First-principles data

Formula & Symmetry & Case & Functional & Remark & Result \\
\hline
Sr5Si4 & C2/m & - & MACE-MPA-0 (machine-learned potential) & - & volume per atom 29 A^3/atom \\
In$_2$Ga$_5$PAs$_6$ & R3m, rhombohedral & neutral arsenic interstitial, calculated in a cell of 42 atoms & HSE06 hybrid DFT & doubtful & total magnetic moment per cell 0.000 Bohr magnetons; largest on-site spin moment 0.000 Bohr magnetons \\
BSe & - & 2D form & HSE06 hybrid DFT & - & calculated widest DOS gap near the Fermi level E$_F$ 3.542 eV; calculated occupied-unoccupied gap 3.542 eV \\
Pb6SnS3Se4 & P1 & neutral S-on-Se antisite (site 1 of 4), 28-atom cell & HSE06 hybrid DFT & - & calculated widest DOS gap near the Fermi level E$_F$ 0.508 eV; calculated occupied-unoccupied gap 0.508 eV \\